DFT results

Task: estimate the r2SCAN+rVV10 result for Hg4ZnS5 (R3m).
Answer: volume 24.4 Å³/atom